| crystal | space group | case | theory | remark | result |
|---|---|---|---|---|---|
| RuNiSi₂ | Pmn2₁ | - | MACE-MPA-0 (machine-learned potential) | without LO-TO splitting | highest zone-center phonon 424 cm⁻¹ |
| BN | I4̄m2 | v(B)⁰ center, (001)-oriented, in-plane biaxial strain of -2%, supercell size 32 atoms | DFT-LDA | doubtful: the moment doesn't fit the electron count, so bands are partly filled on this k-mesh | net spin moment of the cell 2.752 μB; largest spin moment on one atom 0.391 μB |